compound, space group, functional, result, measured
MnCo2H3 (manganese cobalt hydride), Pmmm, r²SCAN, theoretical density 7.29 g/cc; cohesive energy 3.29 eV/atom; total density of states (TDOS) at EF 0.273 per eV per atom, -
Ba-Zn-Ga-Al compound Ba3ZnGa2Al3, P-62m, r²SCAN, theoretical density 4.28 g/cc; cohesive energy 3.03 eV/atom, -
β-SrSi2, I4_1/amd, GGA-PBE, theoretical density 3.47 g/cc; energy relative to the most stable decomposition products -29 meV atom⁻¹; cohesive energy 3.94 eV/atom; total density of states (TDOS) at EF 0.314 per eV per atom, "density 3.51 g/cm³ (α-ThSi2 type, high-pressure high-temperature synthesised form, X-ray diffraction)"
CsOsO3 (cesium osmium oxide), P6_3/mmc, r²SCAN, theoretical density 6.68 g/cc; energy relative to the most stable decomposition products 13 meV atom⁻¹; cohesive energy 4.89 eV/atom, -
Y-Mg-Ga compound YMg2Ga, Cmcm, r²SCAN, theoretical density 3.54 g/cc; energy relative to the most stable decomposition products 116 meV atom⁻¹; cohesive energy 2.91 eV/atom; total density of states (TDOS) at EF 0.55 per eV per atom, -
LiY2Pt2Pb2, P-4m2, r²SCAN, theoretical density 10.62 g/cc; energy relative to the most stable decomposition products -10 meV atom⁻¹; cohesive energy 4.75 eV/atom; total density of states (TDOS) at EF 0.50 per eV per atom, -
Cs6Cu3Cl10 (cesium copper chloride), C2, r2SCAN+rVV10, theoretical density 4.06 g/cc; energy relative to the most stable decomposition products 30 meV atom⁻¹; cohesive energy 3.33 eV/atom; total density of states (TDOS) at EF 0.22 per eV per atom, -
NaPdF6, R-3, r²SCAN, theoretical density 3.71 g/cc; energy relative to the most stable decomposition products -12 meV atom⁻¹; cohesive energy 3.02 eV/atom; total density of states (TDOS) at EF 0.72 per eV per atom, -
TlGaF6, R-3, r²SCAN, theoretical density 6.05 g/cc; energy relative to the most stable decomposition products 14 meV atom⁻¹; cohesive energy 3.71 eV/atom, -
NaNi3O6Br, P1, r2SCAN+rVV10, theoretical density 4.27 g/cc; cohesive energy 4.19 eV/atom, -
Hf-Ti-V-Mo compound Hf2TiVMo2, P222_1, GGA-PBE, theoretical density 10.11 g/cc; energy relative to the most stable decomposition products 28 meV atom⁻¹; cohesive energy 6.11 eV/atom; total density of states (TDOS) at EF 1.73 per eV per atom, -
MoNCl3, P-1, r2SCAN+D4, theoretical density 2.88 g/cc; energy relative to the most stable decomposition products 114 meV atom⁻¹, density 2.93 g/cm³ (X-ray density)
Mn2CoRhP2 (manganese cobalt rhodium phosphide), P2_1/m, GGA-PBE, theoretical density 7.53 g/cc; energy relative to the most stable decomposition products 33 meV atom⁻¹; cohesive energy 4.86 eV/atom; total density of states (TDOS) at EF 0.25 per eV per atom, -
Na-Tl-Bi compound Na3TlBi2, I4_1/amd, r²SCAN, theoretical density 6.79 g/cc; energy relative to the most stable decomposition products 27 meV atom⁻¹; cohesive energy 2.00 eV/atom; total density of states (TDOS) at EF 0.20 per eV per atom, -
Na2SbAsSe4, P1, r²SCAN, theoretical density 4.21 g/cc; energy relative to the most stable decomposition products 6 meV atom⁻¹; cohesive energy 2.91 eV/atom, -
Sr2(PO4)F, I-42d, r²SCAN, theoretical density 4.08 g/cc; energy relative to the most stable decomposition products 61 meV atom⁻¹; cohesive energy 5.73 eV/atom, -
RbNi2P2 (rubidium nickel phosphide), I4/mmm, r2SCAN+rVV10, theoretical density 4.58 g/cc; energy relative to the most stable decomposition products -17 meV atom⁻¹; cohesive energy 4.10 eV/atom; total density of states (TDOS) at EF 0.45 per eV per atom, -
Cr2B5, P-6m2, GGA-PBE, theoretical density 4.92 g/cc; energy relative to the most stable decomposition products 47 meV atom⁻¹; cohesive energy 5.98 eV/atom; total density of states (TDOS) at EF 0.39 per eV per atom, -
RbLuS2 (rubidium lutetium sulfide), P6_3/mmc, r2SCAN+rVV10, theoretical density 5.25 g/cc; energy relative to the most stable decomposition products -209 meV atom⁻¹; cohesive energy 5.02 eV/atom, -
Ce5Fe2B6 (cerium iron boride), R-3m, r²SCAN, theoretical density 7.20 g/cc; energy relative to the most stable decomposition products -9 meV atom⁻¹; cohesive energy 5.50 eV/atom; total density of states (TDOS) at EF 0.93 per eV per atom, -
wurtz-kesterite Ag2FeSiS4, -, r2SCAN+rVV10, theoretical density 4.33 g/cc; energy relative to the most stable decomposition products 9 meV atom⁻¹; cohesive energy 4.04 eV/atom, "Ag2FeSiS4 (monoclinic): density 4.242 g/cm³ (single crystal, calculated from X-ray cell)"
Sr2CoO4 (strontium cobalt oxide), I4/mmm, r2SCAN+rVV10, theoretical density 5.64 g/cc; cohesive energy 5.26 eV/atom; total density of states (TDOS) at EF 0.17 per eV per atom, -
RbCuCl3, Pbcn, r²SCAN, theoretical density 3.27 g/cc; energy relative to the most stable decomposition products -7 meV atom⁻¹; cohesive energy 3.08 eV/atom, -
CaPSe3, P2_1/c, GGA-PBE, theoretical density 3.98 g/cc; energy relative to the most stable decomposition products -49 meV atom⁻¹; cohesive energy 3.55 eV/atom, -